{"formula": "Mo4S7Se", "sg": "P3m1, No. 156", "case": "neutral sulfur on the selenium site, 48-atom simulation cell, with respect to the elemental phases", "xc": "SevenNet-0+D3(BJ) (machine-learned potential)", "formation energy [eV]": -0.53}
{"formula": "A15 AuZr3", "sg": "Pm-3n, No. 223", "case": "neutral vacancy on the zirconium sublattice, Zr-rich environment, 32 atoms per supercell", "xc": "DFT (PBE)", "remark": "doubtful: it includes the strain energy of another functional's geometry", "formation energy [eV]": 2.08}
{"formula": "ZnGeN2", "sg": "R-3m", "case": "neutral N vacancy, 28-atom cell, from the pure elements", "xc": "PBEsol+D3", "remark": "doubtful: it includes the strain energy of another functional's geometry", "formation energy [eV]": 2.25}
{"formula": "TaSiC2", "sg": "P3m1, No. 156", "case": "neutral vacancy on the silicon sublattice (site 1 of 2), 32-atom simulation cell, with respect to the elemental phases", "xc": "PET-MAD-S 1.6 (machine-learned potential)", "formation energy [eV]": 5.84}